Simulation summary

| Formula | Symmetry | Case | Method | Remark | Result | measured |
|---|---|---|---|---|---|---|
| Pb5 Rh4 Sn3 | P$\bar{4}$3m, #215 | - | AM05 | - | V/N 22.6 Å³ per atom | - |
| Sc3HfCu2 | P4/mmm | - | SG4 | - | V/N 18.6 Å³ per atom | - |
| Mg2Ge | P-62m | - | vdW-DF2 | - | D(E) averaged from about 0.2 eV below to about 0.2 eV above E$_{F}$ 0.252 states/eV per atom | - |
| SiSn | Amm2 | - | PBEsol | - | minimum optical phonon frequency ω$_{min}$ at the Γ point (imaginary modes negative) 21.84 cm⁻¹ | - |
| Cd2 Se1 Te3 Zn2 | P3m1, #156 | - | Stillinger-Weber (force field) | - | Voigt–Reuss–Hill shear modulus 22.56 GPa; polycrystalline Young's modulus (Hill) 59.04 GPa; C$_{11}$ 79.44 GPa; C$_{12}$ 37.03 GPa; C$_{13}$ 34.58 GPa; C$_{33}$ 92.05 GPa | - |
| rock-salt BaTe | Fm-3m | -0.75% biaxial strain in the (001) plane | r2SCAN | - | E$_{strained}$ − E$_{unstrained}$ 1.425 meV per atom; ⟨σ$_{∥}$⟩ (tension positive) -0.632 GPa | - |
| Ge2 Nb1 Ti3 | I4mm, #107 | - | HSE06 | - | D(E) averaged from about 0.2 eV below to about 0.2 eV above E$_{F}$ 0.584 states/eV per atom | - |
| Ga2SiTe | I-42d | -1% uniaxial strain along [001] | PBEsol | doubtful | ε$_{s}$ 16.8 | - |
| Hf1 S5 Se1 Sn2 | Cm, #8 | -4.5% uniaxial strain along [001] | r2SCAN+D3(BJ) | - | longest S–X distance (X = first-shell neighbor) 2.606 angstrom; ⟨ε$_{⊥}$⟩ 1.462 % | - |
| Pd2Ni3In3 | P-62m | - | r2SCAN | - | D(E) averaged from about 0.2 eV below to about 0.2 eV above E$_{F}$ 0.464 states/eV per atom | - |
| Cu2Co2PtNi | P4/mmm | - | SOGGA11 | - | V/N 12.7 Å³ per atom | - |
| Au1 Ba2 N1 | R$\bar{3}$m, #166 | - | PBEsol | without LO-TO splitting | ω$_{max}$(Γ) 336 cm⁻¹ | - |
| Nb3Fe | Fm-3m | on the lattice of Nb3Ru | HISS | without LO-TO splitting | ω$_{max}$(Γ) 238 cm⁻¹ | - |
| Al3 Ni1 W2 | R$\bar{3}$m, #166 | -3% uniaxial strain along [0001] | EAM (force field) | doubtful: it relaxed to a cell whose proportions differ from the given one's by over 8%; without LO-TO splitting | ω$_{max}$(Γ) 464 cm⁻¹ | - |
| Cu2 Ga1 In1 | P4/mmm, #123 | - | HSE06 | - | E$_{f}$ 0.02 eV/atom | - |
| Ca2 Ga1 In3 Te8 | Pm, #6 | +3.6% biaxial strain in the (010) plane | HSEsol | - | calculated direct gap E$_{g}$,dir 1.725 eV; E$_{strained}$ − E$_{unstrained}$ 16.65 meV per atom; ⟨σ$_{∥}$⟩ (tension positive) 2.126 GPa | - |
| Cd6 Mg1 S7 | R3m, #160 | - | AM05 | - | reciprocal of the direction-averaged inverse hole effective mass 0.390 m0 | - |
| Ti3TaIn2 | P4/mmm | - | r2SCAN | - | V/N 18.5 Å³ per atom | - |
| rock salt chromium monocarbide | - | +1.6% biaxial strain in the (110) plane | WC | - | D(E) averaged from about 0.2 eV below to about 0.2 eV above E$_{F}$ 0.976 states/eV per atom; mean Fermi speed 2.446 10⁵ m/s; degree of spin polarisation around E$_{F}$ 53.45 %; largest local magnetic moment (spin contribution) 1.472 Bohr magnetons | - |
| Ag1 Cu1 Ga2 O4 | P$\bar{6}$m2, #187 | -1.2% biaxial strain in the (0001) plane | PET-OMat-S (machine-learned potential) | - | V/N 11.7 Å³ per atom | - |
| Au1 Pd3 Pt8 | C2/m, #12 | - | PBEsol | - | V/N 15.0 Å³ per atom | - |
| Mg5 Pd1 | P$\bar{6}$2m, #189 | - | PBEsol | - | V/N 19.2 Å³ per atom | - |
| Sb1 Te2 Y3 | Immm, #71 | - | HSE06 | - | calculated E$_{g}$ 0.00 eV | - |
| cobalt pyrophosphate (Co$_{2}$P$_{2}$O$_{7}$) | C2/m, #12 | - | r2SCANh | - | magnetic moment per atom 0.55 μ_B/atom | - |
| CaMnCr4Se8 | F-43m | - | r2SCAN | - | density 4.823 g/cm3; mean nearest-neighbour distance 2.555 angstrom; lattice constant a 10.88 angstrom; mean distance between the calcium site and the 4 closest atoms 2.694 angstrom | - |
| Re2 S2 Se4 W1 | Cm, #8 | - | PBEsol | doubtful: the gap is so narrow that the bands may be crossed or inverted | calculated E$_{g}$ 0.05 eV | - |
| Fe1 V2 | Fmmm, #69 | - | r2SCAN+rVV10 | doubtful | V/N 12.4 Å³ per atom | - |
| Ge1 Li4 Pd4 | I4/mmm, #139 | - | WC | - | D(E) averaged from about 0.2 eV below to about 0.2 eV above E$_{F}$ 0.451 states/eV per atom | - |
| C1 Ge3 Si2 Sn2 | Amm2, #38 | -4.5% uniaxial strain along [001] | r2SCAN | - | minimum optical phonon frequency ω$_{min}$ at the Γ point (imaginary modes negative) 51.61 cm⁻¹ | - |
| HP-bismuth oxide | - | +1.6% biaxial strain in the (0001) plane | AK13 | - | mean electronic dielectric constant ε$_{∞}$ 5.697; mean long-wavelength refractive index 2.387; birefringence n$_{∥}$ − n$_{⊥}$ relative to the optic axis 0.048 | unstrained Bi2O3 (α (bismite), P21/c): refractive index 2.42 (at 589 nm) |
| PbAl2S4 | I422 | - | SG4 | - | reciprocal of the direction-averaged inverse hole effective mass 1.024 m0; Voigt–Reuss–Hill shear modulus 25.33 GPa; polycrystalline Young's modulus (Hill) 63.79 GPa; C$_{11}$ 65.03 GPa; C$_{12}$ 28.64 GPa | - |
| Ru3 V1 | Pm$\bar{3}$m, #221 | - | HISS | - | C$_{44}$ 214.0 GPa; Poisson's ratio (Hill) 0.291; longitudinal wave velocity of the polycrystalline aggregate 7.047 km/s; transverse wave speed c$_{T}$ in a polycrystalline solid 3.825 km/s; Debye characteristic temperature from elastic data 540.0 K | - |